Calculated properties

A Ga atom (bonded to 4 O; 2.00 Å from the defect) at an O vacancy (charge +2; the missing O was bonded to 2 Ga and 1 Zn; nearest metals Ga at 1.9 Å, Zn at 1.9 Å, Ga at 2.0 Å, Zn at 3.2 Å and Zn at 3.3 Å) in amorphous phase of InGaZnO4 (3 K/ps quench) was studied in HSE06 on r2SCAN geometries (remark: such values missed their lab check; a learned potential made the glass; the sign means little, as η is near 1), where its quadrupole coupling C_Q of ⁷¹Ga equals -31.1 MHz. Within LAK on r2SCAN geometries, a Ga atom (bonded to 5 O at 1.84 to 2.18 Å) in amorphous gallium-zinc oxide (5:1 Ga:Zn) (defect-free, quenched sample 2) (remark: such values missed their lab check; a learned potential made the glass; the sign means little, as η is near 1) is found to have a quadrupole coupling C_Q of ⁷¹Ga of 15.7 MHz. A Ga atom (bonded to 5 O; to 4 O without the defect; 3.62 Å from the defect) at an O vacancy (charge +2; the missing O was bonded to 3 Ga; nearest metals Ga at 2.5 Å, Ga at 2.6 Å, Ga at 2.8 Å, Zn at 3.5 Å and Ga at 3.6 Å) in amorphous In-Ga-Zn oxide (In:Ga:Zn = 1:2:1) was studied in LAK on r2SCAN geometries (remark: such values missed their lab check; a learned potential made the glass; includes a lasting rearrangement of the glass), where its quadrupole coupling C_Q of ⁷¹Ga equals -15.1 MHz. Within LAK on r2SCAN geometries, a Ga atom (neighbours O at 1.85, 1.86 and 1.88 Å; H at 1.59 Å; nearest metal Ga at 3.03 Å; 1.59 Å from the defect) at an O vacancy holding one H (charge -1; as H on metal; the missing O was bonded to 3 Ga; nearest metals Ga at 1.3 Å, Ga at 1.8 Å, Ga at 2.5 Å, Ga at 3.0 Å and Ga at 3.1 Å) in amorphous Ga2O3 (remark: such values missed their lab check; a learned potential made the glass; metals trap two of the electrons, and in HSE06 such forms are almost never as stable as charge +1) is found to have a quadrupole coupling C_Q of ⁷¹Ga of 21.9 MHz and a field-gradient asymmetry η of 0.37.